* ThPb3 (space group Pm-3m): r²SCAN average on-site IFC (Th) 54 N/m, average on-site IFC (Pb) 61 N/m
* Co6Al5Si (space group Cmmm): r²SCAN average on-site IFC (Co) 193 N/m, average on-site IFC (Al) 189 N/m, average on-site IFC (Si) 165 N/m
* CdBeSe2 (space group Pna21): r²SCAN average on-site IFC (Cd) 91 N/m, average on-site IFC (Be) 107 N/m, average on-site IFC (Se) 138 N/m
* TlGaI4 (space group P21/c): r2SCAN+rVV10 average on-site IFC (Tl) 19 N/m, average on-site IFC (Ga) 146 N/m, average on-site IFC (I) 59 N/m